Simulation summary

Task: estimate the PW91 result for strontium incorporated on the barium sublattice (Sr_Ba) in BaHgPb in #12 (25% Sr).
Answer: density of states N(E) averaged over approximately EF ± 0.4 eV 0.351 states/eV per atom